First-principles data

r2SCAN meta-GGA run on Hf5Ge3 (space group P63/mcm), indium at the germanium position (In_Ge), 1 in 12 finished: lattice constant a = 7.989 Å, c-axis length = 5.556 Å, average bond length at the dopant site (11 nearest neighbors) = 2.975 Å, change in average atomic volume = 1.325 %
r2SCAN meta-GGA run on Mo2Ru3Ni3 (space group P-6m2) finished: lattice constant a = 5.348 Å, c-axis length = 4.166 Å
r2SCAN meta-GGA run on SnGe4Se2Te3 (space group R3m), bismuth at the selenium position (Bi_Se) (site 1 of 2), 1 in 8 finished: lattice constant a = 4.131 Å, c-axis length = 55.38 Å, average bond length at the dopant site (6 nearest neighbors) = 2.981 Å, change in average atomic volume = 0.408 %
HSE06 hybrid DFT run on BaVO3Cl (space group Pnma), nitrogen at the oxygen position (N_O) (2-fold site), 1 in 24 finished: lattice constant a = 10.58 Å, unit cell dimension b = 5.266 Å, c-axis length = 7.430 Å, average distance from the impurity site to its closest neighbour = 1.682 Å, change in average atomic volume = 0.273 %
HSE06 hybrid DFT run on Mg2HfTi3O10 (space group Cm), vanadium at the titanium position (site 3 of 3), 11.1% V finished: lattice constant a = 9.831 Å, unit cell dimension b = 3.791 Å, c-axis length = 10.09 Å, average bond length at the dopant site (6 nearest neighbors) = 1.956 Å, change in average atomic volume = -0.245 %
GGA-PBEsol run on RuNiAl (space group Cmcm) finished: lattice constant a = 3.591 Å, unit cell dimension b = 11.09 Å, c-axis length = 3.779 Å, crystal density = 8.243 g/cm^3, mean nearest-neighbor separation = 2.563 Å, shortest interatomic contact = 2.558 Å
HSE06+D3 run on Nb2Mo2O11 (space group R-3m) finished: lattice constant a = 5.619 Å, c-axis length = 25.49 Å, crystal density = 3.958 g/cm^3, mean nearest-neighbor separation = 1.792 Å, average spacing between neighboring layers = 8.498 Å
r2SCAN meta-GGA run on Sr2InSn (space group P21/m), hafnium at the strontium position (Hf_Sr) (next to 4 In and 3 Sn), 1 in 16 finished: lattice constant a = 6.556 Å, unit cell dimension b = 4.631 Å, c-axis length = 9.521 Å, average bond length at the dopant site (7 nearest neighbors) = 3.230 Å, change in average atomic volume = -3.136 %
r2SCAN meta-GGA run on Ba4O3 (space group P-43m), Ca substituting for Ba, 1 in 16 finished: lattice constant a = 6.012 Å, average bond length at the dopant site (3 nearest neighbors) = 2.279 Å, change in average atomic volume = -2.395 %
r2SCAN meta-GGA run on V5Al (space group Cmmm) finished: lattice constant a = 4.320 Å, unit cell dimension b = 12.37 Å, c-axis length = 3.048 Å, crystal density = 5.744 g/cm^3, mean nearest-neighbor separation = 2.515 Å, shortest interatomic contact = 2.483 Å
r2SCAN meta-GGA run on orthorhombic perovskite lanthanum vanadium trioxide, phosphorus at the oxygen position (P_O) (5-fold site), 1 in 24 (remark: not the ground state; doubtful: the cells may differ in a second way, such as a distortion that only some of them made, so their differences needn't come from the stated change) finished: lattice constant a = 5.660 Å, unit cell dimension b = 7.857 Å, average bond length at the dopant site (2 nearest neighbors) = 2.178 Å
r2SCAN meta-GGA run on ZnIn2SnP4 (space group I-42m) finished: lattice constant a = 5.778 Å, c-axis length = 11.57 Å